First-principles data

At the LDA level, TaNb2W2Mo (space group Amm2) shows a calculated energy band gap of 0.00 eV.